DFT results

amorphous InGaZnO$_4$ (a-InGaZnO$_4$), O atom (bonded to 1 In, 1 Ga and 2 Zn; 3.76 Å from the defect) at an O vacancy holding two H (charge +2; as one H on metal and a hydroxyl; the missing O was bonded to 2 In, 1 Ga and 1 Zn; nearest metals In at 2.0 Å, Zn at 2.1 Å, Ga at 2.3 Å, In at 2.8 Å and Zn at 3.2 Å) | HSE06 on r²SCAN geometries (remark: such values missed their lab check; a learned potential made the glass) | ¹⁷O quadrupolar coupling constant C_Q: -3.04 MHz